At the r2SCAN level, a vacancy of As next to interstitial H in zinc-blende AlAs (F-43m) (charge 0) (remark: such values missed their lab check; one k-point can split like atoms by about 0.3 eV) shows an As 3d core-electron binding energy shift ΔCEBE referenced to defect-free bulk (initial-state model, mean of 4 atoms at a distance of 3.6 Å from the defect centre) of 0.05 eV, an average initial-state As 3d core-level shift (CLS, binding-energy scale) from pristine bulk for 2 atoms in the shell 3.8 Å from the defect center, lower in value of the shell's 2 environments of 0.08 eV, an initial-state ΔE$_{B}$(As 3d) w.r.t. perfect crystal (one atom at r = 3.8 Å from defect center, higher-valued of 2 site types at this r) of 0.19 eV, an initial-state chemical shift of the arsenic 3d binding energy for one atom 3.9 Å from the centre of the defect, referenced to the perfect lattice of 0.19 eV and an As 3d core-electron binding energy shift ΔCEBE referenced to defect-free bulk (initial-state model, mean of 3 atoms at a distance of 4.5 Å from the defect centre) of -0.11 eV.

According to r2SCAN, Bi at the B position (BiB) in cubic BAs (F$\bar{4}$3m) (charge state 0) (remark: such values missed their lab check; one k-point can split like atoms by about 0.3 eV) has an average initial-state As 3d core-level shift (CLS, binding-energy scale) from pristine bulk for 3 atoms in the shell 2.6 Å from the defect center, lower in value of the shell's 2 environments of -0.15 eV and an initial-state ΔE$_{B}$(As 3d) w.r.t. perfect crystal (one atom at r = 2.6 Å from defect center, higher-valued of 2 site types at this r) of 0.10 eV.